First-principles data

[DFT (r2SCAN)] cubic Laves phase Mg2Nd: density ρ = 3.92 g/cm^3, energy relative to the most stable decomposition products = 8 meV atom⁻¹, N(E_F) = 0.94 per eV per atom
[DFT (r2SCAN)] BaThAlP3 (Pnma): density ρ = 4.99 g/cm^3, cohesive energy (E_coh) = 4.93 eV per atom